Computed values

Formula	System	Theory	Remark	Result
gaseous Zr(OMe)3(SMe)	name: (methanethiolato)trimethoxozirconium	binary-encounter-Bethe (BEB) theory on G0W0 levels//ωB97X-D3(BJ)	not checked against measurements	total EI cross section (10 eV) 0.449 Å²; total EI cross section (12 eV) 1.86 Å²; total EI cross section (15 eV) 4.65 Å²; total EI cross section (20 eV) 10.5 Å²; total EI cross section (30 eV) 18.7 Å²; total EI cross section (50 eV) 25.4 Å²
gaseous LuOF	name: fluorooxolutetium	binary-encounter-Bethe (BEB) theory on Hartree-Fock orbitals with an ωB97M-V threshold	not checked against measurements	total EI cross section (10 eV) 0.0984 Å²; total EI cross section (12 eV) 0.607 Å²; total EI cross section (15 eV) 1.37 Å²; total EI cross section (20 eV) 2.71 Å²
gaseous PHBr2	name: dibromophosphine	binary-encounter-Bethe (BEB) theory on G0W0 levels//ωB97X-D3(BJ)	not checked against measurements	total EI cross section (10 eV) 0.0133 Å²; total EI cross section (12 eV) 0.739 Å²; total EI cross section (15 eV) 2.79 Å²; total EI cross section (20 eV) 6.05 Å²; total EI cross section (30 eV) 9.99 Å²; total EI cross section (50 eV) 12.5 Å²
gaseous VH2	name: vanadium dihydride	binary-encounter-Bethe (BEB) theory on G0W0 levels//ωB97X-D3(BJ)	not checked against measurements	total EI cross section (10 eV) 0.191 Å²; total EI cross section (12 eV) 0.928 Å²; total EI cross section (15 eV) 2.05 Å²; total EI cross section (20 eV) 3.42 Å²; total EI cross section (30 eV) 4.87 Å²; total EI cross section (50 eV) 5.72 Å²
gaseous B(CH2Ph)Cl2	name: (benzyl)dichloroborane	binary-encounter-Bethe (BEB) theory on G0W0 levels//ωB97X-D3(BJ)	not checked against measurements	total EI cross section (10 eV) 0.274 Å²; total EI cross section (12 eV) 1.03 Å²; total EI cross section (15 eV) 3.75 Å²; total EI cross section (20 eV) 9.40 Å²; total EI cross section (30 eV) 17.5 Å²; total EI cross section (50 eV) 23.9 Å²
gaseous AsBr	name: arsenic monobromide	binary-encounter-Bethe (BEB) theory on G0W0 levels//ωB97X-D3(BJ)	not checked against measurements	total EI cross section (10 eV) 0.232 Å²; total EI cross section (12 eV) 0.829 Å²; total EI cross section (15 eV) 2.50 Å²; total EI cross section (20 eV) 4.70 Å²; total EI cross section (30 eV) 7.24 Å²; total EI cross section (50 eV) 8.64 Å²
gaseous Ru(O)H2	name: dihydridooxoruthenium	binary-encounter-Bethe (BEB) theory on G0W0 levels//ωB97X-D3(BJ)	not checked against measurements	total EI cross section (10 eV) 0.0702 Å²; total EI cross section (12 eV) 0.430 Å²; total EI cross section (15 eV) 1.55 Å²; total EI cross section (20 eV) 3.50 Å²; total EI cross section (30 eV) 5.94 Å²; total EI cross section (50 eV) 7.86 Å²
gaseous Ge(OH)(OtBu)	name: (tert-butoxo)(hydroxo)germanium	binary-encounter-Bethe (BEB) theory on G0W0 levels//ωB97X-D3(BJ)	not checked against measurements	total EI cross section (10 eV) 0.0524 Å²; total EI cross section (12 eV) 0.479 Å²; total EI cross section (15 eV) 2.20 Å²; total EI cross section (20 eV) 6.26 Å²; total EI cross section (30 eV) 12.2 Å²; total EI cross section (50 eV) 17.3 Å²
gaseous SeMe(OtBu)	name: (tert-butoxo)(methyl)selenium	binary-encounter-Bethe (BEB) theory on Hartree-Fock orbitals with an ωB97M-V threshold	not checked against measurements	total EI cross section (10 eV) 0.485 Å²; total EI cross section (12 eV) 1.07 Å²; total EI cross section (15 eV) 2.54 Å²; total EI cross section (20 eV) 6.50 Å²; total EI cross section (30 eV) 12.5 Å²; total EI cross section (50 eV) 17.6 Å²
gaseous ScEt2(NH2)	name: amidodiethylscandium	binary-encounter-Bethe (BEB) theory on G0W0 levels//ωB97X-D3(BJ)	not checked against measurements	total EI cross section (10 eV) 0.815 Å²; total EI cross section (12 eV) 1.87 Å²; total EI cross section (15 eV) 4.16 Å²; total EI cross section (20 eV) 8.65 Å²; total EI cross section (30 eV) 14.7 Å²; total EI cross section (50 eV) 19.3 Å²
gaseous Ir(SiH3)(CO)3	name: tricarbonyl(silyl)iridium	binary-encounter-Bethe (BEB) theory on G0W0 levels//ωB97X-D3(BJ)	not checked against measurements	total EI cross section (10 eV) 0.327 Å²; total EI cross section (12 eV) 1.46 Å²; total EI cross section (15 eV) 3.70 Å²; total EI cross section (20 eV) 7.64 Å²; total EI cross section (30 eV) 13.8 Å²; total EI cross section (50 eV) 18.8 Å²
gaseous HfF2Cl	name: chlorodifluorohafnium	binary-encounter-Bethe (BEB) theory on G0W0 levels//ωB97X-D3(BJ)	not checked against measurements	total EI cross section (10 eV) 0.235 Å²; total EI cross section (12 eV) 0.475 Å²; total EI cross section (15 eV) 1.32 Å²; total EI cross section (20 eV) 3.42 Å²; total EI cross section (30 eV) 6.37 Å²; total EI cross section (50 eV) 8.89 Å²
gaseous Rh(hfac)(C2H4)2	name: bis(ethylene)(hexafluoroacetylacetonato)rhodium	binary-encounter-Bethe (BEB) theory on G0W0 levels//ωB97X-D3(BJ)	not checked against measurements	total EI cross section (10 eV) 0.494 Å²; total EI cross section (12 eV) 1.76 Å²; total EI cross section (15 eV) 4.37 Å²; total EI cross section (20 eV) 10.5 Å²; total EI cross section (30 eV) 21.4 Å²; total EI cross section (50 eV) 31.9 Å²
gaseous PdH	name: palladium monohydride	binary-encounter-Bethe (BEB) theory on G0W0 levels//ωB97X-D3(BJ)	not checked against measurements	total EI cross section (10 eV) 0.232 Å²; total EI cross section (12 eV) 1.02 Å²; total EI cross section (15 eV) 2.30 Å²; total EI cross section (20 eV) 3.97 Å²; total EI cross section (30 eV) 5.93 Å²; total EI cross section (50 eV) 7.34 Å²
gaseous SiMe3(NHtBu)	name: (tert-butylamino)trimethylsilane	binary-encounter-Bethe (BEB) theory on G0W0 levels//ωB97X-D3(BJ)	not checked against measurements	total EI cross section (10 eV) 0.217 Å²; total EI cross section (12 eV) 0.850 Å²; total EI cross section (15 eV) 3.49 Å²; total EI cross section (20 eV) 9.97 Å²; total EI cross section (30 eV) 19.1 Å²; total EI cross section (50 eV) 26.3 Å²
gaseous BH(CO)	name: carbonylhydridoboron	binary-encounter-Bethe (BEB) theory on G0W0 levels//ωB97X-D3(BJ)	not checked against measurements	total EI cross section (10 eV) 0.0681 Å²; total EI cross section (12 eV) 0.354 Å²; total EI cross section (15 eV) 0.744 Å²; total EI cross section (20 eV) 1.78 Å²; total EI cross section (30 eV) 3.51 Å²; total EI cross section (50 eV) 5.00 Å²
gaseous InCl2(NEt2)	name: dichloro(diethylamido)indium	binary-encounter-Bethe (BEB) theory on G0W0 levels//ωB97X-D3(BJ)	not checked against measurements	total EI cross section (10 eV) 0.194 Å²; total EI cross section (12 eV) 0.727 Å²; total EI cross section (15 eV) 3.52 Å²; total EI cross section (20 eV) 9.11 Å²; total EI cross section (30 eV) 17.0 Å²; total EI cross section (50 eV) 23.4 Å²
gaseous Al(OSiH3)	name: (siloxo)aluminium	binary-encounter-Bethe (BEB) theory on G0W0 levels//ωB97X-D3(BJ)	not checked against measurements	total EI cross section (10 eV) 0.218 Å²; total EI cross section (12 eV) 0.814 Å²; total EI cross section (15 eV) 2.17 Å²; total EI cross section (20 eV) 4.44 Å²; total EI cross section (30 eV) 7.22 Å²; total EI cross section (50 eV) 9.04 Å²
gaseous MoBr(CO)2	name: bromodicarbonylmolybdenum	binary-encounter-Bethe (BEB) theory on G0W0 levels//ωB97X-D3(BJ)	not checked against measurements; a ground state's spin is unsure	total EI cross section (10 eV) 0.363 Å²; total EI cross section (12 eV) 1.50 Å²; total EI cross section (15 eV) 3.57 Å²; total EI cross section (20 eV) 6.90 Å²; total EI cross section (30 eV) 11.6 Å²; total EI cross section (50 eV) 15.1 Å²
gaseous InMeCl	name: chloro(methyl)indium	binary-encounter-Bethe (BEB) theory on G0W0 levels//ωB97X-D3(BJ)	not checked against measurements	total EI cross section (10 eV) 0.249 Å²; total EI cross section (12 eV) 0.906 Å²; total EI cross section (15 eV) 2.47 Å²; total EI cross section (20 eV) 5.13 Å²; total EI cross section (30 eV) 8.46 Å²; total EI cross section (50 eV) 11.1 Å²
gaseous MoF3	name: molybdenum trifluoride	binary-encounter-Bethe (BEB) theory on G0W0 levels//ωB97X-D3(BJ)	not checked against measurements	total EI cross section (10 eV) 0.00708 Å²; total EI cross section (12 eV) 0.262 Å²; total EI cross section (15 eV) 0.642 Å²; total EI cross section (20 eV) 2.10 Å²; total EI cross section (30 eV) 4.54 Å²; total EI cross section (50 eV) 6.93 Å²
gaseous SiCl3(hmds)	name: (bis(trimethylsilyl)amino)trichlorosilane	binary-encounter-Bethe (BEB) theory on Hartree-Fock orbitals with an ωB97M-V threshold	not checked against measurements	total EI cross section (10 eV) 0.0864 Å²; total EI cross section (12 eV) 0.409 Å²; total EI cross section (15 eV) 3.05 Å²; total EI cross section (20 eV) 11.4 Å²; total EI cross section (30 eV) 23.6 Å²; total EI cross section (50 eV) 33.6 Å²
gaseous TiCl2(OH)	name: dichloro(hydroxo)titanium	binary-encounter-Bethe (BEB) theory on G0W0 levels//ωB97X-D3(BJ)	not checked against measurements	total EI cross section (10 eV) 0.0339 Å²; total EI cross section (12 eV) 0.152 Å²; total EI cross section (15 eV) 1.89 Å²; total EI cross section (20 eV) 4.87 Å²; total EI cross section (30 eV) 8.73 Å²; total EI cross section (50 eV) 11.8 Å²
gaseous RhCl(PF3)	name: chloro(trifluorophosphine)rhodium	binary-encounter-Bethe (BEB) theory on G0W0 levels//ωB97X-D3(BJ)	not checked against measurements; a ground state's spin is unsure	total EI cross section (10 eV) 0.0262 Å²; total EI cross section (12 eV) 0.732 Å²; total EI cross section (15 eV) 2.46 Å²; total EI cross section (20 eV) 5.23 Å²; total EI cross section (30 eV) 9.73 Å²; total EI cross section (50 eV) 13.7 Å²
gaseous WSCl2	name: dichlorosulfidotungsten	binary-encounter-Bethe (BEB) theory on G0W0 levels//ωB97X-D3(BJ)	not checked against measurements; a ground state's spin is unsure	total EI cross section (10 eV) 0.136 Å²; total EI cross section (12 eV) 0.715 Å²; total EI cross section (15 eV) 3.08 Å²; total EI cross section (20 eV) 7.09 Å²; total EI cross section (30 eV) 12.0 Å²; total EI cross section (50 eV) 15.4 Å²
gaseous RhBr(CO)2	name: bromodicarbonylrhodium	binary-encounter-Bethe (BEB) theory on G0W0 levels//ωB97X-D3(BJ)	not checked against measurements	total EI cross section (10 eV) 0.187 Å²; total EI cross section (12 eV) 1.21 Å²; total EI cross section (15 eV) 3.18 Å²; total EI cross section (20 eV) 6.25 Å²; total EI cross section (30 eV) 11.0 Å²; total EI cross section (50 eV) 14.9 Å²
gaseous Zr(OMe)4(NCMe)	name: (acetonitrile)tetramethoxozirconium	binary-encounter-Bethe (BEB) theory on Hartree-Fock orbitals with an ωB97M-V threshold	not checked against measurements	total EI cross section (10 eV) 0.264 Å²; total EI cross section (12 eV) 1.03 Å²; total EI cross section (15 eV) 3.18 Å²; total EI cross section (20 eV) 8.45 Å²; total EI cross section (30 eV) 17.2 Å²; total EI cross section (50 eV) 25.2 Å²
gaseous SiHBrI2	name: bromodiiodosilane	binary-encounter-Bethe (BEB) theory on G0W0 levels//ωB97X-D3(BJ)	not checked against measurements	total EI cross section (10 eV) 0.0232 Å²; total EI cross section (12 eV) 1.55 Å²; total EI cross section (15 eV) 4.96 Å²; total EI cross section (20 eV) 9.83 Å²; total EI cross section (30 eV) 15.5 Å²; total EI cross section (50 eV) 18.6 Å²
gaseous BCl(NH2)2	name: diaminochloroborane	binary-encounter-Bethe (BEB) theory on G0W0 levels//ωB97X-D3(BJ)	not checked against measurements	total EI cross section (10 eV) 0.00152 Å²; total EI cross section (12 eV) 0.388 Å²; total EI cross section (15 eV) 1.61 Å²; total EI cross section (20 eV) 3.90 Å²; total EI cross section (30 eV) 7.30 Å²; total EI cross section (50 eV) 10.2 Å²
gaseous SeOBr	name: bromooxoselenium	binary-encounter-Bethe (BEB) theory on G0W0 levels//ωB97X-D3(BJ)	not checked against measurements	total EI cross section (10 eV) 0.0329 Å²; total EI cross section (12 eV) 0.372 Å²; total EI cross section (15 eV) 1.61 Å²; total EI cross section (20 eV) 3.84 Å²; total EI cross section (30 eV) 6.74 Å²; total EI cross section (50 eV) 9.02 Å²
gaseous CCl	name: chloromethylidyne radical	binary-encounter-Bethe (BEB) theory on G0W0 levels//ωB97X-D3(BJ)	not checked against measurements	total EI cross section (10 eV) 0.0572 Å²; total EI cross section (12 eV) 0.211 Å²; total EI cross section (15 eV) 0.654 Å²; total EI cross section (20 eV) 1.84 Å²; total EI cross section (30 eV) 3.53 Å²; total EI cross section (50 eV) 4.91 Å²
gaseous WO2(NMe2)	name: (dimethylamido)dioxotungsten	binary-encounter-Bethe (BEB) theory on G0W0 levels//ωB97X-D3(BJ)	not checked against measurements	total EI cross section (10 eV) 0.101 Å²; total EI cross section (12 eV) 0.590 Å²; total EI cross section (15 eV) 2.11 Å²; total EI cross section (20 eV) 5.48 Å²; total EI cross section (30 eV) 10.4 Å²; total EI cross section (50 eV) 14.7 Å²